We ran HSE on oxygen-vacancy–hydrogen complex near the interface of an amorphous Al$_2$O$_3$ film on amorphous In$_3$GaZn$_2$O$_8$ (0.6 Å from interface 2 on the amorphous In$_3$GaZn$_2$O$_8$ side) (remark: one site in one model; a lower structure may be missing; not checked against measurements) and found that its binding energy (positive if bound) relative to interstitial H 5.3 Å into the amorphous In$_3$GaZn$_2$O$_8$, Fermi level at the CBM of amorphous In$_3$GaZn$_2$O$_8$ is -0.85 eV.

When the surface reaction MoCl$_2$_ads → MoCl_ads + Cl_ads on Mo(110) with 7.1 × 10¹⁴ cm⁻² of preadsorbed Cl (lateral cell area: 1.12 nm²) is calculated with rev-vdW-DF2 (remark: this method puts whole depositions too far uphill; the layer rearranges into a higher form than its reference, and a lower one may exist), the ΔE$_r$ (each adsorbed species calculated separately) is 0.00 eV.

When a Zn atom (bonded to 4 O at 1.93 to 2.02 Å) in amorphous InGaZnO4 of low density (5.53 g/cm³) (defect-free, quenched sample 6) is calculated with r²SCAN (remark: such values missed their lab check; a learned potential made the glass), the C_Q(⁶⁷Zn) is -26.3 MHz and the quadrupolar asymmetry parameter η$_Q$ is 0.80.

We ran r²SCAN+rVV10 on tricarbonyl(trimethylenemethane)ruthenium adsorbed on clean (0001) facet of Ru (slab cell with a surface area of 1.01 nm²) (remark: the adsorbed molecule has a nearly broken bond) and found that its shortest distance from the molecule's C to the surface's Ru is 2.00 Å, its shortest Ru_mol···Ru_surf contact is 2.66 Å, its shortest distance from the molecule's O to the surface's Ru is 2.19 Å, its maximum relative elongation of the molecule's Ru–C bonds on adsorption is 61 % and its sum of the Bader net atomic charges over the adsorbed molecule is -1.39 e.

When a gallium substitutional on tin in cassiterite (SnO$_2$) (charge +1, spin 1, about C2v symmetry, nucleus: Ga with 6 O at 1.90 to 2.21 Å, part of the defect, 2.21 Å from the atom with the most spin) is calculated with HSE, the ⁶⁹Ga quadrupole coupling constant is 26.4 MHz, the electric field gradient asymmetry parameter is 0.20, the integrated spin magnetization in the atom's Voronoi volume is -0.013 electrons, the s-projected spin magnetization within the atom's PAW sphere is -0.003 electrons, the N$_p$↑ − N$_p$↓ in the atom's PAW sphere is -0.008 electrons and the d contribution to the site's PAW-sphere spin magnetisation is -0.003 electrons.

We ran transition-state theory on ωB97M-V//r²SCAN+rVV10 on (2,4-dimethylpentadienyl)(ethylcyclopentadienyl)ruthenium adsorbed on a full inhibitor layer of acetic acid (bound by AcOH + OH* → C2H3O2* + H2O; 3.4 per nm²), less one molecule per cell, on amorphous SiO$_2$ with 4.1 OH/nm² (1.45 nm² supercell, gas pressure 10 Pa) (remark: not checked against measurements; one patch of a glass that a learned potential made; the slab has a lower form; with estimated vibrations) and found that its lg θ$_{eq}$ for molecular adsorption at 250 °C, with no reactions considered is -7.3.

When the gas-phase dissociation GeH3(SH) → GeH2(SH) + H is calculated with B2GP-PLYP-D3(BJ)//ωB97X-D3(BJ) (remark: not checked against measurements), the bond dissociation energy (BDE) at 0 K is 3.37 eV.

We ran LC-ωPBE-D3(BJ)/SMD//B3LYP-D4 on the aqueous cleavage of the Si-N bond of SiF3-NHSiH3 (a cluster model of silicon nitride) by HF2⁻ with NH4⁺ (3 further explicit waters, etchant at 1 mol/L, its parts already together, associative path) (remark: this method missed its lab check) and found that its free energy of the pre-reaction complex with respect to the isolated reactants at 25 °C is 24.7 kJ/mol, its G$_{rel}$ of the 1st intermediate (adduct, T = 25 °C, referenced to separated reactants) is -15.3 kJ/mol, its Gibbs free energy of TS2 (2 H transfers) relative to the separated reactants at 25 °C is 8.3 kJ/mol, its Gibbs free energy change from the separated reactants to the second intermediate, an adduct, at 25 °C is -7.2 kJ/mol, its ΔG(isolated reactants → TS3) at 25 °C with the Si-F bond forming in TS3 is 0.4 kJ/mol and its relative Gibbs energy of intermediate 3 (adduct, 25 °C, separated reactants = 0) is -79.3 kJ/mol.

We ran B2GP-PLYP-D3(BJ)//ωB97X-D3(BJ) on e + SnHCl$_3$ → Cl + SnHCl$_2$+ + 2e (dissociative ionization, gas phase) (remark: not checked against measurements) and found that its 0 K thermochemical threshold energy is 11.90 eV.

We ran r²SCAN + SOC + Boltzmann transport with a constant mean free path on Rh$_3$Te$_4$ (C2/m) (r2SCAN-optimized geometry with lattice parameters b < c < a) (remark: the same calculation in r2SCAN missed its lab check; a component's sign depends on the scattering that is assumed) and found that its orientation-averaged normal Hall coefficient at 295 K (low field, negative for n-type conduction) is 4.72 ×10⁻¹⁰ m³/C.

We ran ωB97M-V//ωB97X-D3(BJ) on gaseous MoCl4(NCMe) (name: (acetonitrile)tetrachloromolybdenum) and found that its multiplicity of the most stable spin state is 3.

We ran r²SCAN + transition-state theory with a kT/h prefactor on near-interface regular oxygen atom, a-HfO$_2$ on a-In$_2$O$_3$ (1.3 Å into the amorphous In2O3 from interface 1, total charge +1, reaction: O-H → H on another O, sought towards the channel's middle) (remark: one path at one site in one model; not checked against measurements) and found that its log10(k$_{rev}$/s⁻¹) with zero-point energy correction at 125 °C is 7.4 and its log10(k$_{rev}$/s⁻¹) with zero-point energy correction at 400 °C is 9.9.